compound; space group; method; energy relative to the composition-weighted average of ZrI₂Cl and ZrI₂Br in their Amm2 forms [meV per atom]
Zr2I4BrCl; Pm; HSE06+D3; 0.230